First-principles data

With PBEsol, we obtain for Mn3PtO (space group P-4m2, tetragonal) (uniaxial strain ∥ [110]: +1.6%) (remark: doubtful: the cells may differ in a second way, such as a distortion that only some of them made, so their differences needn't come from the stated change) a density of states within about 0.4 eV of the Fermi energy of 0.900 states/eV per atom, a spin polarisation near the Fermi level of 2.95 %, a largest single-site spin moment (m_max) of 2.784 μB and an E(ε) − E(0) of 0.865 meV per atom. With optB88-vdW, we obtain for NbWMo2S8 (space group P3m1, trigonal) (remark: doubtful) a density of states within about 0.4 eV of the Fermi energy of 0.189 states/eV per atom. Calculations on CoAl2 (space group C2/c, monoclinic) (constrained to the CoIn2 lattice) with PW91 (remark: doubtful) yield a density of states within about 0.4 eV of the Fermi energy of 0.744 states/eV per atom. Calculations on HfZrN2 (space group P4/nmm, tetragonal) (ε_biax = -2.4% in the (110) plane) with PBE yield a density of states within about 0.4 eV of the Fermi energy of 0.287 states/eV per atom. Calculations on W3MoTe8 (space group Pm, monoclinic) (uniaxial strain ∥ [001]: +0.75%) with LDA+SOC yield a density of states within about 0.4 eV of the Fermi energy of 0.325 states/eV per atom. Calculations on W2RuFe3 (space group Ama2, orthorhombic) (ε_biax = -0.5% in the (010) plane) with PBEsol yield a density of states within about 0.4 eV of the Fermi energy of 1.158 states/eV per atom, a spin polarisation near the Fermi level of 6.13 %, a largest single-site spin moment (m_max) of 1.209 μB, an E(ε) − E(0) of 1.180 meV per atom and an average in-plane stress (σ_xx + σ_yy)/2 (tensile > 0) of -2.743 GPa. With r2SCAN+rVV10, we obtain for In2NiAg2Cu7 (space group Pmm2, orthorhombic) a density of states within about 0.4 eV of the Fermi energy of 0.359 states/eV per atom. Calculations on HfWTi2O8 (space group Cmmm) with LAK yield a density of states within about 0.4 eV of the Fermi energy of 0.269 states/eV per atom, a spin polarisation near the Fermi level of 77.04 % and a largest single-site spin moment (m_max) of 1.286 μB. Calculations on InGa5N4As2 (space group Cm, monoclinic) (uniaxial strain ∥ [010]: +3%, transverse dimensions constant) with PBEsol (remark: doubtful) yield a density of states within about 0.4 eV of the Fermi energy of 0.035 states/eV per atom. Calculations on IrCo2 (space group P3m1) (at 6 GPa) with PBE yield a density of states within about 0.4 eV of the Fermi energy of 1.143 states/eV per atom and a largest single-site spin moment (m_max) of 1.692 μB. With PBE, we obtain for FeHg13 (space group C2/m, monoclinic) a density of states within about 0.4 eV of the Fermi energy of 0.398 states/eV per atom, a spin polarisation near the Fermi level of -33.00 % and a largest single-site spin moment (m_max) of 2.654 μB. With PBE+SOC, we obtain for SrCa3Si8 (space group C222, orthorhombic) (uniaxial strain ∥ [010]: -3.6%, transverse dimensions constant) a density of states within about 0.4 eV of the Fermi energy of 0.285 states/eV per atom. Calculations on Na4Cr4PAs3 (space group Pmm2) (+2.4% uniaxial strain along [001]) with PBE yield a density of states within about 0.4 eV of the Fermi energy of 0.539 states/eV per atom, a spin polarisation near the Fermi level of -9.92 % and a largest single-site spin moment (m_max) of 2.269 μB. With PBE, we obtain for NiHgF3 (space group Pm-3m) (no spin) a density of states within about 0.4 eV of the Fermi energy of 0.745 states/eV per atom. Calculations on Sc5Al2P7 (space group C2/m, monoclinic) with LDA yield a density of states within about 0.4 eV of the Fermi energy of 0.177 states/eV per atom. Calculations on MnFe2CoNi8 (space group Pmm2) with WC yield a density of states within about 0.4 eV of the Fermi energy of 0.831 states/eV per atom, a spin polarisation near the Fermi level of -39.37 % and a largest single-site spin moment (m_max) of 3.190 μB.